Simulation summary

When initially clean anatase TiO2(001) after substitution of 7.0 O atoms per nm², each by 2 Cl (A = 1.28 nm² per surface cell) is calculated with r2SCAN+rVV10 (remark: a rebuilt layer, which a real surface needn't reach; the starting surface has a lower form), the valence-band maximum (VBM) of the upper half-slab on the absolute vacuum scale is -8.42 eV and the CBM of the slab's upper half vs. vacuum is -6.19 eV.

We ran r2SCAN+rVV10 on Ge(100)-(2×1) + 1 Cl per dimer atom + 1.6 O/nm² (A = 1.28 nm² per surface cell) (remark: a rebuilt layer, which a real surface needn't reach; this method missed its lab check on level shifts) and found that its valence-band maximum (VBM) of the upper half-slab on the absolute vacuum scale is -6.39 eV and its CBM of the slab's upper half vs. vacuum is -5.08 eV.

When InP (110) surface, bare before adsorption, with 16.3 × 10¹⁴ Br atoms/cm² adsorbed (A = 1.47 nm² per surface cell) is calculated with r2SCAN+rVV10 (remark: a lower structure may exist; a rebuilt layer, which a real surface needn't reach; this method missed its lab check on level shifts), the valence-band maximum (VBM) of the upper half-slab on the absolute vacuum scale is -6.52 eV and the CBM of the slab's upper half vs. vacuum is -5.32 eV.

When initially bare rutile GeO2(110), after replacing 5.6 O per nm² by S (A = 1.07 nm² per surface cell) is calculated with HSE06//r2SCAN+rVV10 (remark: a rebuilt layer, which a real surface needn't reach; sensitive to the slab's thickness), the valence-band maximum (VBM) of the upper half-slab on the absolute vacuum scale is -7.51 eV and the CBM of the slab's upper half vs. vacuum is -4.71 eV.